Within PBEsol, substitutional hafnium on the scandium site in Al3TiSc4 (P4/mmm) (1 in 16) is found to have a near-Fermi-level density of states (DOS, window half-width ≈ 0.4 eV) of 0.770 states/eV per atom, a degree of spin polarisation around EF of 4.73 %, a cell spin magnetic moment of 11.5 μ_B and a maximum site-projected spin moment of 1.647 μ_B. A film with its surfaces parallel to the (010) planes of MnIr2Te6 (about 8 Å thick (on the ordered crystal's own axes), with Ru for the outermost Ir) was studied in PBEsol, where its magnetic moment per atom equals 0.26 Bohr magnetons per atom.